Calculations on the reaction O-[C3H9Si]* + Cu(dmap)2 → O-Cu(dmap)* + [C3H9Si]dmap (Cu(dmap)2 = bis(1-dimethylamino-2-propoxo)copper) at a full inhibitor layer of (dimethylamino)trimethylsilane (bound by SiMe3(NMe2) + H* → SiC3H9* + C2H7N; 0.7 per nm²) on SiOCH model surface of methylated a-SiO2 (2.8 Si-CH3/nm², 1.4 OH/nm²) (lateral cell area: 1.45 nm²) with ωB97M-V//r2SCAN+rVV10 (remark: not checked against measurements; one patch of a glass that a learned potential made; the slab may have a lower form) yield a saddle-point energy relative to the isolated reactants of 0.41 eV, an Ea from the adsorbed state of 1.41 eV, a reaction energy from the separated reactants to the adsorbed products of -0.36 eV and a ΔE, separated reactants → separated products of 0.49 eV.
Calculations on the reaction MoF6 → MoF5* + F* on Ru(0001) slab carrying a complete H adlayer in the fcc hollows (lateral cell area: 1.01 nm²) with RPBE//r2SCAN+rVV10 (remark: r2SCAN+rVV10 missed its lab check on barriers; the saddle may be that of another motion) yield a saddle-point energy relative to the isolated reactants of 1.79 eV.
With rev-vdW-DF2//r2SCAN+rVV10, we obtain for the reaction [C3H3N2]H* + HfCl4 → [C3H3N2]HfCl3* + HCl at a full inhibitor layer of imidazole (bound by imidazole + OH* → C3H3N2* + H2O; 3.3 per nm²) on a-HfO2 slab with 6.7 surface OH per nm² (lateral cell area: 1.19 nm²) (remark: not checked against measurements; an unconfirmed saddle; one patch of a glass that a learned potential made) a saddle-point energy relative to the isolated reactants of 0.09 eV and an Ea from the adsorbed state of 2.00 eV.
Calculations on the reaction [C4H9S]* + Si(OH)(OtBu)3 → OH* + [C4H9S]Si(OtBu)3 (Si(OH)(OtBu)3 = tris(tert-butoxy)(hydroxy)silane) at a full inhibitor layer of butanethiol (bound by BuSH → C4H9S* + ½ H2; 6.1 per nm²), less one molecule per cell, on clean W(110) surface (lateral cell area: 1.48 nm²) with rev-vdW-DF2//r2SCAN+rVV10 (remark: not checked against measurements; a surface atom is drawn up, over an unknown barrier; an inhibitor lifts off the surface, over an unknown barrier; from a constrained structure, not a true saddle; the reference layer relaxed to a lower form) yield a saddle-point energy relative to the isolated reactants of 8.66 eV and an Ea from the adsorbed state of 9.32 eV.
Calculations on the reaction Co(CO)3(NO) → O* + C3CoNO3* on clean TiN(100) (lateral cell area: 1.16 nm²) with RPBE//r2SCAN+rVV10 (remark: r2SCAN+rVV10 missed its lab check on barriers; its electronic state is in doubt; other bonds change too) yield a saddle-point energy relative to the isolated reactants of 0.33 eV.
With r2SCAN+rVV10, we obtain for the reaction Hf(NMe2)4 → C8H23HfN4* + H* (by C-H scission; Hf(NMe2)4 = tetrakis(dimethylamido)hafnium) at a full inhibitor layer of octylphosphonic acid (bound by OctPO3H2 → PC8H18O3* + ½ H2; 5.4 per nm²), less one molecule per cell, on bare Cu(111) (1.48 nm² cell) (remark: not checked against measurements; from a constrained structure, not a true saddle; the inhibitors move aside, over an unknown barrier; the reference layer relaxed to a lower form) a saddle-point energy relative to the isolated reactants of 4.04 eV and an Ea from the adsorbed state of 4.57 eV.
With rev-vdW-DF2//r2SCAN+rVV10, we obtain for the reaction C8H20NSi* + H2 → SiMe2(nBu)(NMe2) + H* at a full inhibitor layer of butyl(dimethylamino)dimethylsilane (bound by SiMe2(nBu)(NMe2) → SiC8H20N* + ½ H2; 2.0 per nm²) on clean Mo(110) surface (lateral cell area: 1.54 nm²) (remark: r2SCAN+rVV10 missed its lab check on layers' densities and losses; a barrierless path may exist; a higher saddle may lie on the way) a saddle-point energy relative to the isolated reactants of 0.05 eV and a largest barrier from a minimum on the path itself of 1.33 eV.
With optB88-vdW//r2SCAN+rVV10, we obtain for the reaction O-H* + MoO2(acac)2 → O-MoO2(acac)* + Hacac (MoO2(acac)2 = bis(acetylacetonato)dioxomolybdenum) at a full inhibitor layer of (dimethylamino)trimethylsilane (bound by SiMe3(NMe2) + H* → SiC3H9* + C2H7N; 2.7 per nm²) on a-Al2O3 slab with 7.2 surface OH per nm² (lateral cell area: 1.11 nm²) (remark: not checked against measurements; from a constrained structure, not a true saddle; one patch of a glass that a learned potential made; the slab has a lower form; the true top may be higher) a saddle-point energy relative to the isolated reactants of 0.08 eV and an Ea from the adsorbed state of 1.25 eV.